DFT results

## elementary step W(C2H4)Br4* + * → WBr4* + C2H4* on W(110)
harmonic transition-state theory on r2SCAN+rVV10//rev-vdW-DF2 results
remark: the same calculation in rev-vdW-DF2 missed its lab check on barriers; only an estimate, as no saddle converged; a reactant or product has no intact minimum
log10 of the backward rate constant in s⁻¹ (300 °C, per site at unit coverages): 1.9

## hydrogenation of hfac* by H$_{2}$O* to hfacH* and OH* on Cu(111), Hhfac: hexafluoroacetylacetone (enol), hfac: hexafluoroacetylacetonate
harmonic transition-state theory on optB88-vdW//rev-vdW-DF2 results
remark: the same calculation in rev-vdW-DF2 missed its lab check on barriers
log10 of the backward rate constant in s⁻¹ (300 °C, per site at unit coverages): 10.4

## Langmuir–Hinshelwood step NH$_{3}$* + Cl* → NH$_{2}$* + HCl* on the (110) surface of Mo precovered with 5.3 Cl per nm², cell cross-section 1.12 nm^2
harmonic transition-state theory on rev-vdW-DF2 results
remark: this method missed its lab check on clean surfaces' barriers; an adsorbed state may be short-lived
log10 of the backward rate constant in s⁻¹ (300 °C, per site at unit coverages): 11.0

## reaction Ru(C6H6)(tmm)* → Ru(CH2C(CH)CH2)(C6H6)* + H* on Ru(0001) precovered with 12.6 O per nm², 1.59 nm² cell, tmm: trimethylenemethane
harmonic transition-state theory on optB88-vdW//rev-vdW-DF2 results
remark: the same calculation in rev-vdW-DF2 missed its lab check on clean surfaces' barriers; the barrier may be too low, as DFT didn't follow the whole path
log10 of the backward rate constant in s⁻¹ (300 °C, per site at unit coverages): 7.3

## CH$_{3}$NH$_{2}$(a) → CH$_{2}$NH$_{2}$(a) + H(a) on the Al-terminated (110) face of Al$_{3}$Ta
harmonic transition-state theory on RPBE//rev-vdW-DF2 results
remark: a lower minimum than the products' lies just after the saddle
log10 of the backward rate constant in s⁻¹ (300 °C, per site at unit coverages): 2.7

## CH$_{2}$CH$_{2}$I* → CH$_{2}$CHI* + H* on Rh(111)
harmonic transition-state theory on RPBE//rev-vdW-DF2 results
remark: only an estimate, as no saddle converged; a reactant or product has no intact minimum
log10 of the backward rate constant in s⁻¹ (300 °C, per site at unit coverages): 8.4

## the reaction Ti(CH3C(CH2)CH3)Br3* → TiBr3* + CH3C(CH2)CH3* on Al-terminated Al3Ti(110)
harmonic transition-state theory on r2SCAN+rVV10//rev-vdW-DF2 results
remark: the same calculation in rev-vdW-DF2 missed its lab check on barriers; may include the slab's own magnetism; the program warned about an electronic state
log10 of the backward rate constant in s⁻¹ (300 °C, per site at unit coverages): 6.7

## H$_{2}$* → 2 H* on EtCp-precovered Ir(111) (2.5 EtCp/nm²), cell cross-section 1.61 nm^2
harmonic transition-state theory on r2SCAN+rVV10//rev-vdW-DF2 results
remark: the same calculation in rev-vdW-DF2 missed its lab check on clean surfaces' barriers; the saddle is mainly another motion than the bond's breaking
log10 of the backward rate constant in s⁻¹ (300 °C, per site at unit coverages): 2.2
log10 of the reaction probability per collision from the gas (300 °C, if the layer doesn't block it): -3.5

## elementary step *SiCl$_{3}$N(C(CH$_{3}$)(NCH(CH$_{3}$)$_{2}$))(CH(CH$_{3}$)$_{2}$) → *SiCl$_{2}$N(C(CH$_{3}$)(NCH(CH$_{3}$)$_{2}$))(CH(CH$_{3}$)$_{2}$) + *Cl on the Co/Si termination of CoSi(100)
harmonic transition-state theory on r2SCAN+rVV10//rev-vdW-DF2 results
remark: the same calculation in rev-vdW-DF2 missed its lab check on barriers; the slab's lower magnetic state isn't used
log10 of the backward rate constant in s⁻¹ (300 °C, per site at unit coverages): -7.0
log10 of the reaction probability per collision from the gas (300 °C): -1.3

## ALD surface step Co(CH$_{3}$CH(CH$_{3}$)NCHCHNC(CH$_{3}$)CH$_{3}$)* → Co* + CH$_{3}$CH(CH$_{3}$)NCHCHNC(CH$_{3}$)CH$_{3}$* on the Al/Co-terminated CoAl(110) slab
harmonic transition-state theory on optB88-vdW//rev-vdW-DF2 results
remark: the same calculation in rev-vdW-DF2 missed its lab check on barriers; the program warned about an electronic state; the saddle has no imaginary mode on a rigid slab
log10 of the backward rate constant in s⁻¹ (300 °C, per site at unit coverages): 2.7

## the reaction HCl* → Cl* + H* on Si-terminated tetragonal MoSi2(112) precovered with 9.7 N per nm², 1.24 nm² cell
harmonic transition-state theory on optB88-vdW//rev-vdW-DF2 results
remark: the same calculation in rev-vdW-DF2 missed its lab check on clean surfaces' barriers; the surface itself rearranges; the layer rearranges into a lower form than its reference; the layer has a lower arrangement that the search missed; the barrier may be too high, as the path starts above the reactants' lowest state; may include a further rebuilding of the surface
log10 of the backward rate constant in s⁻¹ (300 °C, per site at unit coverages): -10.0

## the reaction star-C4* → CCC* + C* on Al/Sc-terminated Al3Sc(111), star-C4: three bare carbon atoms around a fourth
harmonic transition-state theory on r2SCAN+rVV10//rev-vdW-DF2 results
remark: the same calculation in rev-vdW-DF2 missed its lab check on barriers; an adsorbed atom has sunk below the surface
log10 of the backward rate constant in s⁻¹ (300 °C, per site at unit coverages): -7.3

## reaction SiOCH(CH3)2* → CH3CH(CH3)O* + Si* on Si-terminated C54-TiSi2(111)
harmonic transition-state theory on r2SCAN+rVV10//rev-vdW-DF2 results
remark: the same calculation in rev-vdW-DF2 missed its lab check on barriers; the surface itself rearranges
log10 of the backward rate constant in s⁻¹ (300 °C, per site at unit coverages): 3.2

## bond scission in SiBr$_{2}$I$_{2}$* yielding SiBrI$_{2}$* + Br* on Si-terminated TiSi(210) (axes chosen so that b < c < a)
harmonic transition-state theory on optB88-vdW//rev-vdW-DF2 results
remark: the same calculation in rev-vdW-DF2 missed its lab check on barriers; an earlier saddle may be higher; it probably has a faster way to split; the saddle is mainly another motion than the bond's breaking
log10 of the backward rate constant in s⁻¹ (300 °C, per site at unit coverages): 3.2
log10 of the reaction probability per collision from the gas (300 °C): 0.0

## the reaction SiCl2N(C(CH3)(NCH3))(CH3)* → SiClN(C(CH3)(NCH3))(CH3)* + Cl* on Sc/Si-terminated ScSi(010) (axes c < a < b)
harmonic transition-state theory on r2SCAN+rVV10//rev-vdW-DF2 results
remark: the same calculation in rev-vdW-DF2 missed its lab check on barriers; the program warned about an electronic state
log10 of the backward rate constant in s⁻¹ (300 °C, per site at unit coverages): 0.8

## Mo(HCl)(NH)Cl$_{3}$* dissociation to Mo(NH)Cl$_{3}$* + HCl* on β-Mo$_{2}$N(001) (Mo/N termination)
harmonic transition-state theory on rev-vdW-DF2 results
remark: this method missed its lab check on barriers; the program warned about an electronic state; only an estimate, as no saddle converged
log10 of the backward rate constant in s⁻¹ (300 °C, per site at unit coverages): 8.4

## reaction Al(iPr-amd)I* → Al(iPr-amd)* + I* on Al/Ni-terminated NiAl(110), iPr-amd: N,N'-diisopropylacetamidinate
harmonic transition-state theory on optB88-vdW//rev-vdW-DF2 results
remark: the same calculation in rev-vdW-DF2 missed its lab check on barriers
log10 of the backward rate constant in s⁻¹ (300 °C, per site at unit coverages): 10.6

## the reaction TiF4* + Al* → TiF3* + AlF* on Al-terminated γ-TiAl(110)
harmonic transition-state theory on RPBE//rev-vdW-DF2 results
remark: may include the slab's own magnetism; the saddle is only one stage's, and another may be higher; DFT didn't follow the whole path
log10 of the backward rate constant in s⁻¹ (300 °C, per site at unit coverages): 6.3

## breakup of surface-bound Cl$_{2}$ into 2 adsorbed Cl on CoSi$_{2}$(111) terminated by Si
harmonic transition-state theory on r2SCAN+rVV10//rev-vdW-DF2 results
remark: the same calculation in rev-vdW-DF2 missed its lab check on barriers; no saddle, as the path falls straight to the products; a reactant or product has no intact minimum
log10 of the backward rate constant in s⁻¹ (300 °C, per site at unit coverages): -18.2

## the reaction SiHI3* → SiHI2* + I* on Si-terminated MnP-type RhSi(011) (axes b < a < c)
harmonic transition-state theory on rev-vdW-DF2 results
remark: this method missed its lab check on barriers; no saddle was found on the path
log10 of the backward rate constant in s⁻¹ (300 °C, per site at unit coverages): -2.4
log10 of the reaction probability per collision from the gas (300 °C): 0.0

## reaction 2 NH* → NH2* + N* on Hf/N-terminated HfN(100)
harmonic transition-state theory on r2SCAN+rVV10//rev-vdW-DF2 results
remark: the same calculation in rev-vdW-DF2 missed its lab check on barriers; the program warned about an electronic state
log10 of the backward rate constant in s⁻¹ (300 °C, per site at unit coverages): 10.7

## SiBrCl$_{3}$(a) → SiCl$_{3}$(a) + Br(a) on the Si-terminated (110) face of Mo$_{5}$Si$_{3}$
harmonic transition-state theory on RPBE//rev-vdW-DF2 results
remark: DFT didn't follow the whole path
log10 of the backward rate constant in s⁻¹ (300 °C, per site at unit coverages): -3.2
log10 of the reaction probability per collision from the gas (300 °C): -13.2

## breakup of an adsorbed O$_{2}$ molecule into 2 surface-bound oxygen atoms on the Si-terminated (112) face of WSi$_{2}$ in its tetragonal structure
harmonic transition-state theory on optB88-vdW//rev-vdW-DF2 results
remark: the same calculation in rev-vdW-DF2 missed its lab check on barriers; the surface itself rearranges; it probably has a faster way to split; no saddle, as the path falls straight to the products; a reactant or product has no intact minimum
log10 of the backward rate constant in s⁻¹ (300 °C, per site at unit coverages): -20.2

## adsorbed NbI$_{5}$ + adsorbed Si → adsorbed NbI$_{4}$ + adsorbed SiI on Si-terminated NbSi$_{2}$(10$\bar{1}$2)
harmonic transition-state theory on RPBE//rev-vdW-DF2 results
remark: the surface itself rearranges; a pose with a barely broken bond is lower; only an estimate, as no saddle converged
log10 of the backward rate constant in s⁻¹ (300 °C, per site at unit coverages): -4.4